single B atom inserted into amorphous TaN, one supercell, lowest-energy site, neighbors Ta 2.18, Ta 2.21, Ta 2.21, Ta 2.25, Ta 2.30, Ta 2.37 Å
functional: r2SCAN
remark: a most stable site has a host atom moved to another place, and a lower one may have been missed; a learned potential made the glass
vibrational frequency of B in the fixed host (lowest of three modes): 597 cm⁻¹
vibrational frequency of B in the fixed host (middle of three modes): 692 cm⁻¹
vibrational frequency of B in the fixed host (highest of three modes): 763 cm⁻¹

saddle point for B diffusing into stepped Ir(211), B areal density 1.4 × 10¹⁴ cm⁻², lowest-energy subsurface site no deeper than 2.15 Å ↔ lowest-energy site at 2.15–4.3 Å depth
functional: rev-vdW-DF2
vibrational frequency of B in the fixed host (lower of two modes across the path): 455 cm⁻¹
vibrational frequency of B in the fixed host (higher of two modes across the path): 803 cm⁻¹